Calculations on the gas-phase ion-pair formation e⁻ + GeF(NH2) → GeF⁺ + NH2⁻ + e⁻ with CCSD(T)//ωB97X-D3(BJ) (remark: not checked against measurements) yield a 0 K thermochemical threshold energy of 10.67 eV.
With transition-state theory on rev-vdW-DF2//r²SCAN+rVV10, we obtain for the reaction Ta(NMe2)5 → Ta(NMe2)4* + NMe2* (dissociative adsorption) on bare amorphous InGaZnO4 (1.16 nm² simulation cell) (remark: r2SCAN+rVV10 missed its lab check on barriers; one patch of a glass that a learned potential made; other bonds change too) a log10(k/s⁻¹) from the adsorbed state at 100 °C of 3.1, a log10(k/s⁻¹) from the adsorbed state at 200 °C of 5.0, a log10(k/s⁻¹) from the adsorbed state at 300 °C of 6.3 and a log10(k/s⁻¹) from the adsorbed state at 400 °C of 7.2.
Calculations on a single water molecule incorporated molecularly or as two hydroxyl groups in amorphous indium gallium zinc oxide (In:Ga:Zn = 1:3:6) (at a site beside a void where it rests at charge 0 as two hydroxyls, with O bonded to Ga at 1.86 Å, Ga at 1.90 Å, and O bonded to Zn at 1.97 Å, Zn at 2.04 Å, Zn at 2.07 Å) with HSE06 (remark: a learned potential made the glass; not checked against measurements, and a related check on crystals missed; one site in one model) yield an E_2OH − E_molecule of -1.10 eV.
Calculations on a pair of fluorine atoms substituting for aluminum in off-center positions in Al (#225) (108-atom host supercell) with PBEsol on rescaled r²SCAN geometries (remark: not checked against measurements; takes r2SCAN's k-mesh correction, which is too large for this functional; may include binding to the vacancy beside F; the two sharing one site, which wasn't tried, may be lower; the interaction reaches far, so further shells and periodic images may matter; only an order of magnitude, with no vibrational entropy) yield a log₁₀ K_eq for the pairing reaction X + Y ⇌ XY at 100 °C (dilute limit, concentrations normalized per host atom) of 11.8 and a log₁₀ K_eq for the pairing reaction X + Y ⇌ XY at 400 °C (dilute limit, concentrations normalized per host atom) of 6.1.
Calculations on the aqueous cleavage of the In-O bond of In(OH)2(H2O)-OSi(OH)3 (a cluster model of a silicate of In) by water (3 extra explicit H2O, pure water, hydrolysis reaction) with LC-ωPBE-D3(BJ)/SMD//B3LYP-D4 (remark: this method missed its lab check; the metal has fewer neighbors than in many solids, so may react far more easily than its film; the metal may hold too few waters; ωB97M-V's barriers on metals are below measured ones; forms with a further bridge, which can be much lower, were left out) yield a Gibbs free energy barrier at 25 °C (largest rise from the reactants or any preceding minimum) of 30.7 kJ/mol and a log10 k (Eyring, per bond, k in s⁻¹, 25 °C, pure water) of 7.4.
Calculations on Co substituting for Zn (Co_Zn) in B4 OZn (charge 0, spin 3/2, about C3v symmetry, nucleus: Zn with 4 O at 1.97 to 1.98 Å, 3.21 Å from the atom with the most spin, mean of 3 alike) with HSE06 (remark: the isotropic part lacks core polarization) yield a smallest-magnitude principal value of the ⁶⁷Zn hyperfine tensor of 0.13 MHz, a principal component of A(⁶⁷Zn) with the second-largest absolute value of 0.30 MHz and a largest-magnitude principal value of the ⁶⁷Zn hyperfine tensor of 0.66 MHz.
Calculations on one impact of a neutral 8 eV He atom on clean W(100) surface (incidence: normal, impact parameters: 0.77 Å (first-layer W) and 1.23 Å (W, 1.5 Å deep), slab temperature: 0 K, depth origin: topmost host atom, positive downward) with r²SCAN molecular dynamics (remark: one trajectory, not a mean) yield a depth z of the projectile 20.1 fs into the simulation of -1.07 angstrom, a depth z of the projectile 23.9 fs into the simulation of -1.30 angstrom, a depth z of the projectile 31.1 fs into the simulation of -1.88 angstrom, a depth z of the projectile 37.9 fs into the simulation of -2.52 angstrom, a depth z of the projectile 41.3 fs into the simulation of -2.84 angstrom and a depth z of the projectile 48.1 fs into the simulation of -3.50 angstrom.
Calculations on SiHI₂(ads) → SiHI(ads) + I(ads) on Ni-terminated δ-Ni₂Si(100) (axes b < a < c) with optB88-vdW//rev-vdW-DF2 (remark: not checked against measurements) yield a reaction energy E_rxn, non-interacting separate adsorbates of -0.50 eV.
Calculations on the etch step (*Si)2(*SiCl)SiCl + Cl(g) → (*Si)(*SiCl)SiCl2 + *Si• (Cl• breaking the Si-Si back bond) on Si(100)-(2×1), with one Cl on each dimer atom (1.18 nm² cell) with rev-vdW-DF2//r²SCAN+rVV10 (remark: not checked against measurements; its electronic state is in doubt; other bonds change too; without the halogen atom's spin-orbit coupling) yield a ΔE from the separated reactants to the product of -1.44 eV.
Calculations on Mo substituting for one Ti atom at a depth of 1.0 Å in Si-terminated C54 TiSi₂(111) (a < b < c setting) with rev-vdW-DF2 (remark: the clean surface is partly reconstructed) yield a height of Mo relative to the top atomic plane of the clean surface of -1.10 angstrom, an off-site relaxation distance of molybdenum of 0.13 angstrom, a Mo–Si nearest-neighbour distance of 2.48 angstrom, a QTAIM charge of Mo of 0.07 e and a maximum relaxation distance of any host atom of 0.09 angstrom.
With r²SCAN with semicore states, we obtain for a Zn atom (bonded to 4 O at 1.98 to 2.22 Å) in amorphous gallium zinc oxide with an atomic Ga:Zn ratio of 1:2 (quenched sample no. 1, free of defects) (remark: such values missed their lab check; a learned potential made the glass) a nuclear quadrupole coupling constant C_Q of ⁶⁷Zn of 32.8 MHz.
Calculations on an interstitial N₂ molecule in a-GaZnO with Ga:Zn = 5:1 (charge 0, as an N2 molecule, with N bonded to no metal, and N bonded to Zn at 2.44 Å) with r2SCAN (remark: a learned potential made the glass) yield a bond length d(N-N) of 1.094 angstrom, an ω_max of the defect (harmonic, host fixed) of 2382 cm-1 and an average net Bader charge on that N of -0.05 e.
Calculations on RhBe (Pm-3m) with LAK (remark: not checked against measurements) yield a G/A (ballistic) across (001) of 1.31 ×10¹⁵ S/m², a G/A (ballistic) across (110) of 1.33 ×10¹⁵ S/m², a G/A (ballistic) across (111) of 1.35 ×10¹⁵ S/m² and an average Sharvin conductance per unit area over all plane orientations of 1.33 ×10¹⁵ S/m².
With HSE06 on r²SCAN+rVV10 geometries, we obtain for tetragonal-phase HfO₂ (P42/nmc) with substitutional nitrogen on 3.12% of the anion sublattice and 1.56% of oxygen sites left empty as compensating vacancies (coherent with the polar phase's (111) plane at +2% biaxial strain, in its own energetically preferred orientation, Hf₃₂O₆₁N₂ simulation cell) (remark: not checked against measurements; the tetragonal cell is distorted, and is tetragonal only on average) a computed bandgap (counting any defect levels) of 5.47 eV.
Calculations on H₂O₂ + SiH₃(GeH₃) → H₂O + GeH₂(OH)(SiH₃) (in water) (1 mol dm⁻³ in pure water, undissociated forms, no explicit solvent) with LC-ωPBE-D3(BJ)/SMD//B3LYP-D4 (remark: checked against only a few measurements) yield a Gibbs free energy of reaction at 25 °C of -351.9 kJ/mol.
With transition-state theory on ωB97M-V//r²SCAN+rVV10, we obtain for the reaction Mo(cht)(CO)3 → Mo(cht)(CO)2* + CO (Mo(cht)(CO)3 = tricarbonyl(cycloheptatriene)molybdenum) on a-Al₂O₃ with an OH site density of 7.2 sites/nm² (10 Pa gas pressure, 1.11 nm² cell) (remark: not checked against measurements; one patch of a glass that a learned potential made; the slab has a lower form) an E_a for desorption of the gaseous product (Arrhenius, 250 °C) of 0.19 eV and a log10 k_des (k_des in s⁻¹) for the gaseous product at 250 °C of 12.6.
With r2SCAN, we obtain for an O atom (bonded to 1 In and 3 Zn; 3.93 Å from the defect) at an O vacancy (charge +2; the missing O was bonded to 4 Zn; nearest metals Zn at 2.1 Å, Zn at 2.5 Å, Zn at 2.6 Å, Zn at 2.7 Å and Zn at 3.7 Å) in amorphous In-Zn oxide (In:Zn = 1:5) (remark: such values missed their lab check; a learned potential made the glass; includes a lasting rearrangement of the glass) a ¹⁷O quadrupolar coupling constant C_Q of 5.63 MHz and an electric-field-gradient (EFG) asymmetry η of 0.28.
Calculations on gaseous c-C4H8 (name: cyclobutane) with ωB97X-D3(BJ) yield a Hirshfeld partial charge of each CH₂ moiety of 0.00 e.
Calculations on the reaction O-H* + HfCp(NMe2)3 → O-Hf(C5H5)(NMe2)2* + HNMe2 (HfCp(NMe2)3 = (cyclopentadienyl)tris(dimethylamido)hafnium) at a full inhibitor layer of methanesulfonic acid (bound by MeSO3H + OH* → CH3SO3* + H2O; 3.4 per nm²), less one molecule per cell, on amorphous SiO2 with 4.1 OH per nm² (1.45 nm² cell, gas at 10 Pa) with transition-state theory on HSE06-D3(BJ)//r²SCAN+rVV10 (remark: not checked against measurements; a spectator ligand has slipped on or left its metal; an unconfirmed saddle; one patch of a glass that a learned potential made; the slab has a lower form; with estimated vibrations) yield a log10 of the net rate per site in s⁻¹ at 150 °C, for this reaction in the absence of competing ones of -5.0, a log10 of the net rate per site in s⁻¹ at 250 °C, for this reaction in the absence of competing ones of -5.2 and a log10 of the net rate per site in s⁻¹ at 350 °C, for this reaction in the absence of competing ones of -5.3.
Calculations on an O atom (neighbours Ga at 1.82 Å (which has 4 O), Ga at 1.84 Å (4 O), Ga at 2.04 Å (4 O); 2.53 Å from the defect) at an O vacancy holding two H (charge 0; as two H on metals; the missing O was bonded to 3 Ga; nearest metals Ga at 1.8 Å, Ga at 1.8 Å, Ga at 2.5 Å, Ga at 3.1 Å and Ga at 3.5 Å) in amorphous Ga₂O₃ (a-Ga₂O₃) with r2SCAN (remark: not checked against measurements; a learned potential made the glass; with the core hole its sign may differ) yield an initial-state ΔBE(O 1s) vs. the O mean in the defect-free film of -0.64 eV and a defect-induced initial-state shift in the O 1s binding energy of the same atom of -0.76 eV.
With DD-RSH-CAM, we obtain for the F interstitial (Fᵢ) in wurtzite GaN (#186) (remark: a lower state may be missing; a charge may not be stable; this method missed its lab check) a (+1/0) level relative to the valence band maximum of 1.08 eV, a (+1/0) level's depth below the conduction band minimum of 2.55 eV, a (0/-1) level relative to the valence band maximum of 1.10 eV and a (0/-1) level's depth below the conduction band minimum of 2.54 eV.
With RPBE, we obtain for Mn substituting for Ni (Mn_Ni) in CaF2-type NiSi₂ (remark: not checked against measurements) a relaxation volume ΔV_rel of -5.2 Å³, a slope of the defect formation energy versus biaxial strain in the (001) plane (tensile positive) of 26 meV/% and a ∂E_form/∂ε for [100] uniaxial loading with free lateral relaxation, tensile strain positive of 8 meV/%.
Calculations on mode I cleavage on (110) in HfN (#225) (cleaved between atomic layers 1.60 Å apart, each surface terminated by both Hf and N) with r2SCAN (remark: not checked against measurements; r2SCAN probably overstates the clean faces' magnetism) yield a work of cleavage into two relaxed (1×1) surfaces of 5.50 J/m2, an ideal work of separation W_sep to create two unrelaxed surfaces of 6.00 J/m2, a peak tensile stress in unrelaxed cleavage of 43.9 GPa, an opening displacement at peak traction of 0.55 angstrom and an ideal work of separation per severed bond (no relaxation) of 1.35 eV.
Calculations on the Si-terminated MoSi₂(101̄1) slab (hexagonal bulk structure) with SiBr₃CH₃ adsorbed with rev-vdW-DF2 (remark: this method missed its lab check) yield an adsorption energy (negative values indicate binding) of -0.56 eV and an E_f (vs. CH₄(g), SiH₄(g), HBr(g), H₂(g)) of -2.80 eV.
Calculations on the gas-phase reaction cyclo[CH2CH2CH2CH2CH2CH2CHCH] → cyclo[CH2CH2CH2CHCHCH2CHCH] + H2 with ωB97M(2)//PBE0-D3(BJ) (remark: not checked against measurements) yield a reaction enthalpy at 298 K of 111.8 kJ/mol.
With PBE0-D3(BJ), we obtain for gaseous Zn(NHMe)2 a distance from the central Zn to the ligand N atom of 1.788 angstrom, an intrinsic atomic orbital charge on the central Zn of 1.34 e and a net atomic charge of the central zinc atom by Bader partitioning of 1.06 e.
With r²SCAN-D4/SMD//B3LYP-D4, we obtain for Si-Si bond cleavage in Si(OH)₃-SiH₃ (a cluster model of silicon) by H₂F₃⁻ in aqueous solution (associative pathway, 3 additional explicit waters, etchant concentration 1 mol/L) (remark: this method missed its lab check; the change with temperature is unreliable) a log10 of the per-bond transition state theory rate in s⁻¹ at 80 °C in 1 M etchant of 4.3.
Calculations on CH₂NC adsorbed on the Al/Rh-terminated RhAl(110) surface with r²SCAN+rVV10//rev-vdW-DF2 (remark: the same calculation in rev-vdW-DF2 missed its lab check) yield a formation energy relative to CH₄(g), NH₃(g) and H₂(g) of 3.94 eV.
With r²SCAN+rVV10, we obtain for wurtzite GaN with Sb on 8.33% of the cation sites (stress-free, one quasi-random Ga44Sb4N48 cell) a ρ of 6.228 g/cm^3, an effective frequency of polar phonons polarized perpendicular to c of 465 cm-1 and an effective polar phonon frequency along the c axis of 455 cm-1.
With PBEsol, we obtain for wurtzite AlN with Ca on 25% of the cation sites and Ge on 25% of the cation sites (stress-free, one quasi-random Al24Ca12Ge12N48 cell, single domain) (remark: not checked against measurements) a piezoelectric stress coefficient e33 of 1.42 C/m², a piezoelectric stress coefficient e31 of -0.55 C/m², a piezoelectric stress coefficient e15 of -0.31 C/m² and a piezoelectric modulus e31,f of a laterally clamped film of -1.16 C/m².
Calculations on O substituting for N (O_N) in wurtzite AlN (charge 0, spin 1/2, about Cs symmetry, nucleus: Al with 3 N at 1.88 to 1.94 Å and 1 O at 2.03 Å, with the most spin, mean of 2 alike) with r²SCAN on HSE06 geometries (remark: this charge is never the stable one; the isotropic part lacks core polarization) yield a ²⁷Al Fermi contact coupling A_iso of 194 MHz and a ²⁷Al anisotropic hyperfine constant b (A∥ = a + 2b) of 16.3 MHz.
With r²SCAN ΔSCF on r²SCAN+rVV10 geometries, we obtain for a Hf atom (bonded to 4 N, and to 3 Co of the surface) of intact adsorbed Hf(NEtMe)4 on bare CoSi2(111), ending in a Si-Co-Si trilayer (coverage 0.91 per nm²) (remark: its lab check passed, but had no case like this; its calibration, in a metal, may not carry over; less sure for a transition metal in a compound) a binding energy of the Hf 4f7/2 photoemission line (zero at the Fermi level, calibrated using one measured line) of 15.86 eV.